r2SCAN on HSE06 geometries run on HfO2 in No. 29, substitutional titanium on the hafnium site adjacent to substitutional zirconium on the hafnium site, charge -1, spin 1/2, about C1 symmetry, nucleus: Ti with 7 O at 2.03 to 2.39 Å, part of the defect and with the most spin (remark: transition-metal guests' couplings missed their lab check; much of the isotropic part may be the PAW potential's error; the electron may be partly the host's own; the orbital term is left out, and may be large; in a test radical the isotropic part was over 25% off the all-electron value) finished: A_iso(⁴⁷Ti) = 24.3 MHz
DD-PBE0 on HSE06 geometries run on rutile O2Ti in No. 136, substitutional aluminum on the titanium site adjacent to substitutional fluorine on the oxygen site, charge +1, spin 1/2, about C1 symmetry, nucleus: Ti with 6 O at 1.86 to 2.16 Å, 2.16 Å from the atom with the most spin finished: A_iso(⁴⁷Ti) = 2.53 MHz, dipolar hyperfine constant T for ⁴⁷Ti (A∥ = a_iso + 2T) = -0.17 MHz, e²qQ/h of ⁴⁷Ti = -18.9 MHz, spin-up minus spin-down electron count in the atom's Voronoi cell = -0.020 electrons
r2SCAN on HSE06 geometries run on AlN, substitutional sulfur on the nitrogen site adjacent to substitutional titanium on the aluminum site, charge 0, spin 1, about C3v symmetry, nucleus: Ti with 4 N at 2.04 to 2.42 Å and 1 S at 2.35 Å, part of the defect and with the most spin (remark: transition-metal guests' couplings missed their lab check; much of the isotropic part may be the PAW potential's error; the orbital term is left out, and may be large; in a test radical the isotropic part was over 25% off the all-electron value) finished: A_iso(⁴⁷Ti) = 16.5 MHz
PBEsol on HSE06 geometries run on HfO4Zr in No. 7, substitutional gallium on the hafnium site adjacent to substitutional titanium on the hafnium site, polar orthorhombic phase, Hf and Zr in alternate (001) planes, charge 0, spin 1/2, about C1 symmetry, nucleus: Ti with 7 O at 1.85 to 2.38 Å, part of the defect, 1.85 Å from the atom with the most spin (remark: transition-metal guests' couplings missed their lab check; a lower, rearranged state exists; much of the isotropic part may be the PAW potential's error; the orbital term is left out, and may be large) finished: A_iso(⁴⁷Ti) = 3.28 MHz
DD-PBE0 on HSE06 geometries run on 4H-CSi, substitutional chlorine on the carbon site adjacent to substitutional titanium on the silicon site, 4H polytype, charge +1, spin 1, on the quasi-cubic site of C and the quasi-cubic site of Si, about Cs symmetry, nucleus: Ti with 4 C at 1.96 to 2.38 Å, 1 Cl at 2.41 Å and 1 Si at 2.63 Å, part of the defect and with the most spin (remark: transition-metal guests' couplings missed their lab check; the ground state is unsure; much of the isotropic part may be the PAW potential's error; the orbital term is left out, and may be large) finished: A_iso(⁴⁷Ti) = 15.9 MHz
DD-PBE0 on HSE06 geometries run on HfSiO4 in I41/amd, Si on Hf's site next to Ti on Hf's site, charge +1, spin 1/2, about C1 symmetry, nucleus: Ti with 7 O at 1.88 to 2.17 Å, part of the defect, 5.41 Å from the atom with the most spin (remark: transition-metal guests' couplings missed their lab check) finished: A_iso(⁴⁷Ti) = 0.08 MHz, dipolar hyperfine constant T for ⁴⁷Ti (A∥ = a_iso + 2T) = -0.03 MHz
hybrid DFT (HSE06) run on MgO, substitutional sodium on the magnesium site adjacent to substitutional titanium on the magnesium site, charge -1, spin 1, about C2v symmetry, nucleus: Ti with 6 O at 2.13 to 2.20 Å, part of the defect and with the most spin (remark: transition-metal guests' couplings missed their lab check; much of the isotropic part may be the PAW potential's error; the orbital term is left out, and may be large) finished: A_iso(⁴⁷Ti) = 39.3 MHz
hybrid DFT (HSE06) run on antiferrodistortive O3SrTi, substitutional chromium on the titanium site, charge +1, spin 1/2, about C1 symmetry, nucleus: Ti with 6 O at 1.83 to 2.09 Å, 3.94 Å from the atom with the most spin (remark: hardly checked against measurements for such a metal; some of the distortion may be the host's own) finished: A_iso(⁴⁷Ti) = 0.67 MHz, dipolar hyperfine constant T for ⁴⁷Ti (A∥ = a_iso + 2T) = -0.04 MHz